Computed values

- Pd5Au (space group P4/mmm): r2SCAN calculated density 13.15 g/cc, mean nearest-neighbour distance 2.763 angstrom, cell parameter a 2.791 angstrom, cell length c 11.82 angstrom, average distance from the Pd site to its 12 nearest neighbors 2.782 angstrom
- As2 Au2 Cs3 Rb1 (space group Pm): MACE-MPA-0 (machine-learned potential) (remark: doubtful: it relaxed to a cell whose proportions differ from the given one's by over 8%) heat of formation -0.49 eV per atom
- Ca1 Cl2 N2 (space group C2/m), +0.8% biaxial strain in the (001) plane: HSE06+D3 calculated band-gap energy 7.21 eV
- S1 Se5 Zn6 (space group P3m1): Stillinger-Weber (force field) bulk modulus 69 GPa